{"compound": "ScAu4 intermetallic", "space_group": "I4/m, no. 87", "system": "+2.4% [110] uniaxial strain", "method": "PET-OMat-S (machine-learned potential)", "remark": "without LO-TO splitting", "highest Γ-point phonon frequency [cm-1]": 208}
{"compound": "WTaNbRu3 intermetallic", "space_group": "P4mm, no. 99", "method": "MACE-MPA-0 (machine-learned potential)", "cell volume per atom [Å³ per atom]": 15.7}
{"compound": "AuGaTe2 (gold gallium telluride)", "space_group": "P3m1, no. 156", "method": "rVV10", "DOS near EF (about ±0.2 eV) [states/eV per atom]": 0.660}
{"compound": "gold monocyanide (AuCN)", "space_group": "P6mm, no. 183", "method": "evGW0@r²SCAN", "calculated bandgap energy [eV]": 1.99}
{"compound": "GaAlPSb", "space_group": "Pmm2, no. 25", "method": "PBEsol", "remark": "doubtful: the gap is so narrow that the bands may be inverted", "electron effective mass [m_0]": 0.15}
{"compound": "HfSc3Ir2 intermetallic", "space_group": "Fmm2, no. 42", "system": "lattice fixed to that of HfSc3Co2", "method": "r²SCAN", "remark": "without LO-TO splitting", "highest Γ-point phonon frequency [cm-1]": 282}
{"compound": "Ta3C2P", "space_group": "P63/mmc, no. 194", "method": "PBEsol", "DOS near EF (about ±0.4 eV) [states/eV per atom]": 0.364}
{"compound": "Ru5Si", "space_group": "P2/m", "method": "r²SCAN", "length of lattice vector a [angstrom]": 3.745, "b [angstrom]": 3.742, "length of lattice vector c [angstrom]": 6.041, "density ρ [g/cm^3]": 11.00, "average nearest-neighbour interatomic distance [angstrom]": 2.607, "mean Si–neighbor distance (12 nearest neighbors) [angstrom]": 2.689}
{"compound": "TiNbNi2Zn2 intermetallic", "space_group": "P-3m1, no. 164", "system": "at a pressure of 5 GPa", "method": "r²SCAN", "remark": "without LO-TO splitting", "highest Γ-point phonon frequency [cm-1]": 333}
{"compound": "Ga3Al3Te2SeS3", "space_group": "P31m, no. 157", "method": "rVV10", "formation energy from the elements [eV per atom]": -0.66}
{"compound": "LaYAgZn intermetallic", "space_group": "P4mm, no. 99", "method": "PET-MAD-S 1.6 (machine-learned potential)", "formation energy from the elements [eV per atom]": -0.33}
{"compound": "LaInSb2Te6", "space_group": "Imm2, no. 44", "method": "r²SCAN", "cell volume per atom [Å³ per atom]": 33.9}